Computed values

P21/c Hf₀.₅Zr₀.₅O₂ with 6.25% of the cations replaced by Y, charge-balanced by O vacancies at 1.56% site concentration, Hf₁₅Zr₁₅Y₂O₆₃ SQS supercell, one configuration, matched to the polar phase's (001) plane at +3% biaxial strain, own lowest-energy orientation
functional: HSE06 on r²SCAN+rVV10 geometries
remark: not checked against measurements
calculated E_gap (counting any defect levels): 5.26 eV

otherwise H-covered Si(001)-2×1, with its top layer of Ge, reaction SiH2* → Si* + H2(g) (elimination from an adsorbed fragment; the group's H leaves with one of its own H atoms) bridging the two atoms of one dimer (Ge and Ge), 2.36 nm² cell
functional: transition-state theory on ωB97M-V//r²SCAN+rVV10
remark: not checked against measurements; a higher saddle may lie on the way
log k (base 10, s⁻¹), 400 °C: -0.4
log k (base 10, s⁻¹), 600 °C: 2.6
log k (base 10, s⁻¹), 800 °C: 4.5
log k (base 10, s⁻¹), 1000 °C: 5.9